Simulation summary

Compound  System  Theory  Remark  Highest local vibrational mode frequency of the defect (harmonic, frozen host) [1/cm]  Bader effective charge of that F [e]
substitutional fluorine impurity (F_O) in amorphous InGaZnO$_{4}$ prepared by melt quenching at 270 K/ps  charge -1, as a fluoride ion, with two electrons trapped near it, with F bonded to Ga at 1.91 Å, Zn at 2.08 Å, In at 2.26 Å  r2SCAN  a learned potential made the glass; in a larger cell the conduction band may take its electrons  417  -0.77